DFT results

1. ZrPd12Bi3 in P4/mmm, neutral missing Pd atom (VPd) (site 3 of 5), 32-atom cell: HISS (remark: doubtful: the average over energy may be far from the value at the Fermi level itself, and can even change the other way) DOS within ~0.4 eV of E_F 0.394 states/eV per atom
2. TiNbGaAl in Pmmm, Sn dopant on an Al site (SnAl), 1 in 8: DFT-LDA DOS within ~0.4 eV of E_F 0.573 states/eV per atom